Simulation summary

1. Cs₂AsP₂ (space group C2/m): PBEsol mh* (harmonic average over directions) 0.642 m₀, largest normal-mode wavenumber at the simulation cell's Brillouin-zone center 493.4 cm⁻¹
2. CaLaZn (space group I4mm), (110) surface, 7.6 Å film: SG4 density of states within about 0.2 eV of the Fermi energy 1.186 states/eV per atom
3. zirconium titanium platinum silicide ZrTiPt₂Si₂ (space group Pmc2₁), Ni_Pt (next to 2 Pt, 4 Si, 4 Ti and 2 Zr), sublattice concentration 1/8: HSE06 substitution energy 0.9 eV
4. ZrPdIn2 (space group Cmcm): MS1 (remark: doubtful: it includes the strain energy of another functional's geometry) formation energy from the elements -0.5 eV/atom